1. Ni(CO) on the (111) surface of nickel: rev-vdW-DF2 minimum Ni-Ni bond length between adsorbate and surface 2.31 angstrom, shortest C-Ni distance (adsorbate C, surface Ni) 1.89 angstrom, d_Ni–C of the adsorbed species 2.33 angstrom, d_Ni–O of the adsorbed species 2.03 angstrom, d_C–O of the adsorbed species 1.24 angstrom